Calculated properties

Formula & Space group & System & Method & Remark & Result & measured \\
\hline
WAu3 & Pmmm & - & EAM (force field) & doubtful: it relaxed to a cell whose proportions differ from the given one's by over 8% & mean atomic volume 17.4 Å³/atom & - \\
Sc2SSe2 & Immm & - & PBEsol & - & Debye characteristic temperature from elastic data 348.2 K & - \\
MgPdAgIn & F-43m & - & HSE06 & - & E_form -0.53 eV/atom & - \\
CaNiCN & P4/nmm & - & MACE-MPA-0 (machine-learned potential) & - & E_form -0.56 eV/atom & - \\
WTiC2 & Amm2 & - & PET-OMat-S (machine-learned potential) & without LO-TO splitting & highest optical phonon frequency at Γ 684 cm^-1 & - \\
Ba2AsCl & R-3m & - & PBEsol & - & electron effective mass 0.43 m0 & - \\
Rh7Co & Fm-3m & - & optB86b-vdW & not the ground state & mean atomic volume 13.5 Å³/atom & - \\
CaNiZnSi2 & I-4m2 & - & r2SCAN & - & E_form -0.49 eV/atom & - \\
Ba2HfS2Se2 & I4/mmm & - & SG4 & - & electron effective mass 0.23 m0 & - \\
Ti2As & P4/nmm & on the lattice of Sc2As & r2SCAN & - & frequency of the lowest Γ-point optical mode (negative values denote imaginary frequencies) -105.7 cm^-1 & - \\
ordered Mg0.5Zn0.5S0.625Se0.375 & R3m & - & HISS & - & theoretical smallest valence-to-conduction band gap at the same k-point 3.383 eV & - \\
ordered Ca0.25Ba0.75 & Fm-3m & - & r2SCAN & - & mean atomic volume 58.8 Å³/atom & - \\
CdAg2SnS4 & I-4 & - & RPA@r²SCAN & - & E_form -0.51 eV/atom & CdAg2SnS4 (phase not stated): formation enthalpy = -383.3 kJ/mol (298 K) \\
ordered CdSe0.25Te0.75 & P-4m2 & - & LDA & - & theoretical smallest valence-to-conduction band gap at the same k-point 0.499 eV & - \\
ordered Sn0.125Si0.875 & P3m1 & +3.6% biaxial strain in the (0001) plane & LDA & - & mean atomic volume 22.6 Å³/atom & - \\
scheelite scandium vanadate & - & +1.5% biaxial strain in the (001) plane, other dimensions held & r²SCAN+rVV10 & - & energy relative to the unstrained structure 6.469 meV/atom; average of the two in-plane principal stresses (tension taken as positive) 6.439 GPa & - \\
HSbS2 & C2/m & - & HSE06+D3(BJ) & - & bulk elastic modulus 23 GPa & - \\
MgSc2HfO6 & R3 & - & PBEsol & - & stiffness matrix element C44 80.15 GPa; highest zone-center phonon frequency of the computed cell 663.0 cm^-1; Poisson's ratio from the Hill-averaged bulk and shear moduli 0.297; aggregate compressional wave velocity V_P 7.032 km/s; transverse wave speed c_T in a polycrystalline solid 3.781 km/s; Debye characteristic temperature from elastic data 557.2 K & - \\
Ga2Al5P4Sb3 & R3m & +3% biaxial strain in the (11-20) plane & SevenNet-l3i5 (machine-learned potential) & without LO-TO splitting & highest optical phonon frequency at Γ 380 cm^-1 & - \\
Y3ZrO & Pm-3m & - & PBEsol & - & E_form -1.16 eV/atom & - \\
Y2In2S & R-3m & +2% biaxial strain in the (0001) plane & r2SCAN & - & strain perpendicular to the (0001) plane -1.327 % & - \\
Al3Ga2P3Se3 & Pmm2 & - & PBEsol & doubtful & ε_s 10.8 & - \\
ordered AlAs0.2Sb0.8 & Imm2 & at 2 GPa & HSE06 & - & theoretical bandgap energy 1.52 eV & - \\
Au2Sb & Fm-3m & - & LDA & - & E_form 0.08 eV/atom & - \\